Calculated properties

We ran SCAN+rVV10 on MgHg₂ZnSe₄ (space group I4̄2m) and found that its volume per atom is 26 A^3/atom.

We ran SG4 on RuRh₃ (space group P6₃/mmc) and found that its volume per atom is 13 A^3/atom.

When Cr₆PdRh (space group Pm3̄) is calculated with r2SCAN, the volume per atom is 12 A^3/atom.

When Ti₃Rh₂Pd (space group P4/mmm) is calculated with r2SCAN, the volume per atom is 15 A^3/atom.

When ScTaO₄ (space group Cmmm) is calculated with r2SCAN, the volume per atom is 12 A^3/atom.

When Cs₂Al₂P₂S (space group C2/m) is calculated with SevenNet-l3i5 (machine-learned potential), the volume per atom is 29 A^3/atom.

We ran PET-OMAD-S (machine-learned potential) on TaNb₂Mo₃ (space group Amm2) and found that its volume per atom is 16 A^3/atom.

We ran r2SCAN on Ta₂TiNi₃Al₁₈ (space group C2) and found that its volume per atom is 15 A^3/atom.

When Pb₆SSe₅ (space group C2/m) is calculated with HSE06, the volume per atom is 29 A^3/atom.

We ran PBEsol on Hf₃Zr₃CoAlIn (space group P6̄) and found that its volume per atom is 20 A^3/atom.

When MgLa2PtO6 (space group P21/c) is calculated with r2SCAN+D3(BJ)-ATM, the volume per atom is 12 A^3/atom.

We ran PBEsol on La₃AlS₆ (space group R3) and found that its volume per atom is 25 A^3/atom.

We ran r2SCAN on Cs₃RbLi₄Si₂O₈ (space group P1) and found that its volume per atom is 15 A^3/atom.

When Hf₃ZrTi₄Pd₄ (space group I4mm) is calculated with PBEsol, the volume per atom is 17 A^3/atom.

We ran r2SCAN on HfVO₄ (space group I4₁md) and found that its volume per atom is 11 A^3/atom.

When Ni₆GeTe₂ (space group I4mm) is calculated with PBEsol, the volume per atom is 14 A^3/atom.

We ran PET-OMat-S (machine-learned potential) on Hg₃Zn₃S₄Te₂ (space group Cm) and found that its volume per atom is 27 A^3/atom.

When MgSc2Si2 (space group P4/mbm) is calculated with PET-OMat-S (machine-learned potential), the volume per atom is 19 A^3/atom.

We ran r2SCAN+D3(BJ) on Nb2Pt2S6TeSe (space group Cm) and found that its volume per atom is 20 A^3/atom.

We ran r2SCAN on W₃Mo₂ (space group R3̄m) and found that its volume per atom is 16 A^3/atom.

We ran rev-vdW-DF2 on CrSb3Se4S4 (space group C2/m) and found that its volume per atom is 24 A^3/atom.

We ran r2SCAN+rVV10 on WMoS₂Te₂ (space group Pm) and found that its volume per atom is 22 A^3/atom.

When SnPbTi₂O₆ (space group I4mm) is calculated with PBEsol+U (remark: doubtful: it relaxed to a cell whose proportions differ from the given one's by over 8%), the volume per atom is 13 A^3/atom.

When La₂YLuO₆ (space group R3) is calculated with PBEsol, the volume per atom is 15 A^3/atom.

When CsNaMg₂Bi₂ (space group P4mm) is calculated with PBEsol, the volume per atom is 35 A^3/atom.

We ran HSE06 on TiSi (space group C2/c) and found that its volume per atom is 15 A^3/atom.

We ran MACE-MPA-0 (machine-learned potential) on Ga3P2Sb (space group Cm) and found that its volume per atom is 24 A^3/atom.

When InGa4P3As2 (space group Imm2) is calculated with GFN1-xTB (tight binding), the volume per atom is 23 A^3/atom.

When CaHF (space group F4̄3m) is calculated with PBEsol+D3, the volume per atom is 13 A^3/atom.

When MgZn₅S₂Se₄ (space group Cm) is calculated with r2SCAN, the volume per atom is 22 A^3/atom.

We ran r2SCAN on Cs₂SnBr₂I₂ (space group I4/mmm) and found that its volume per atom is 47 A^3/atom.

We ran PBEsol on Cs2KI3 (space group P-3m1) and found that its volume per atom is 51 A^3/atom.